DFT results

Task: estimate the r²SCAN result for Hf8C3N4 in C2/m.
Answer: ΔE_F* (r2SCAN) -2.408 eV

Task: estimate the r²SCAN result for a (10-11) slab of Th2Zn17-type Al2Fe15Sm2.
Answer: ΔE_F* (r2SCAN) -2.21 eV

Q: What does r²SCAN give for a (103) slab of Nb2Zr in I4/mmm (slab: large)?
A: The ΔE_F* (r2SCAN) is -2.717 eV.

Q: What does r²SCAN give for Hf4N5 in I4/m?
A: The ΔE_F* (r2SCAN) is -2.288 eV.

Q: What does r²SCAN give for a (107) slab of Cd4Zr3 in I4/mmm (slab: large)?
A: The ΔE_F* (r2SCAN) is -2.839 eV.

Task: estimate the r²SCAN result for a (110) slab of AlCrFe2 in Fm-3m.
Answer: ΔE_F* (r2SCAN) -1.254 eV

Q: What does r²SCAN give for a (10-1) slab of Zr2HfC2 in C2/c?
A: The ΔE_F* (r2SCAN) is -2.729 eV.

Task: estimate the r²SCAN result for a (001) slab of CoZr4 in I4/mmm.
Answer: ΔE_F* (r2SCAN) -2.635 eV

Q: What does r²SCAN give for a (101) slab of NbSr2O4 in I4/mmm?
A: The ΔE_F* (r2SCAN) is -3.401 eV.

Task: estimate the r²SCAN result for a (110) slab of TaZrN in P4/nmm (slab: large).
Answer: ΔE_F* (r2SCAN) -2.197 eV

Task: estimate the r²SCAN result for Ta11Al4 in P2/m.
Answer: ΔE_F* (r2SCAN) -2.513 eV

Q: What does r²SCAN give for YCu11Al in C2/m (remark: −2.00 eV and −2.43 eV on other faces)?
A: The ΔE_F* (r2SCAN) is -2.066 eV.

Q: What does r²SCAN give for Ti4NbIn3 in I4/mmm?
A: The ΔE_F* (r2SCAN) is -2.821 eV.

Task: estimate the r²SCAN result for the (201) surface of Fe2CoB2 in P4/mbm.
Answer: ΔE_F* (r2SCAN) -0.793 eV

Task: estimate the r²SCAN result for a (100) slab of NbTi4SiSb2 in I4/mcm.
Answer: ΔE_F* (r2SCAN) -3.051 eV

Task: estimate the r²SCAN result for a (001) slab of Sn4Zr3Sb2 in C2 (slab: large).
Answer: ΔE_F* (r2SCAN) -2.017 eV

Q: What does r²SCAN give for a (001) slab of MoTi4N4 in I4/m?
A: The ΔE_F* (r2SCAN) is -1.977 eV.

Q: What does r²SCAN give for a (31-2) slab of Ti3Hf2C4 in C2/m (slab: large)?
A: The ΔE_F* (r2SCAN) is -2.36 eV.

Q: What does r²SCAN give for the (110) surface of Fe2VSi in Fm-3m?
A: The ΔE_F* (r2SCAN) is -1.275 eV.

Q: What does r²SCAN give for a (112) slab of Nb2Cu3O8 in P-1?
A: The ΔE_F* (r2SCAN) is 0.211 eV.

Task: estimate the r²SCAN result for a (100) slab of Al4Pt5Pd4 in I4/m (slab: large).
Answer: ΔE_F* (r2SCAN) -1.058 eV

Q: What does r²SCAN give for a (0001) slab of TaScC in P-3m1?
A: The ΔE_F* (r2SCAN) is -3.607 eV.

Q: What does r²SCAN give for NiTaB in Cmcm?
A: The ΔE_F* (r2SCAN) is -1.04 eV.

Task: estimate the r²SCAN result for a (107) slab of Co6Fe in I4/mmm (slab: large).
Answer: ΔE_F* (r2SCAN) -1.161 eV